First-principles data

r2SCAN molecular dynamics gives the recoil ejection of Al from the surface of bare α-Al2O3(1-102) (kick along the outward normal to the Al atom, which has 5 Al-O bonds to the surface and lies 0.41 Å below the highest atom, 1.22 nm² cell at 0 K, one trajectory after a recoil of 19.8 eV) a maximum restoring force F_max on Al of 7.26 eV/Å, an outward normal displacement of Al at peak force of 1.16 Å, an off-normal flight angle at the point of Al escape of 26 °, a lateral kinetic energy of the Al atom as it clears the surface of 0.54 eV, a slab KE as Al clears the surface of 2.30 eV and a max atomic displacement (slab atoms, at the time of Al escape) of 1.70 Å.
r2SCAN molecular dynamics predicts that the recoil ejection of Al from the surface of clean Al(100) surface (kick 25° from the outward normal at a random open azimuth to the Al atom, which has 8 Al-Al bonds to the surface and is outermost, 1.27 nm² cell at 0 K, one trajectory after a recoil of 5.666 eV) has a maximum restoring force F_max on Al of 1.20 eV/Å, an outward normal displacement of Al at peak force of 2.79 Å, an off-normal flight angle at the point of Al escape of 62 °, a lateral kinetic energy of the Al atom as it clears the surface of 1.25 eV, a slab KE as Al clears the surface of 0.08 eV and a max atomic displacement (slab atoms, at the time of Al escape) of 0.34 Å.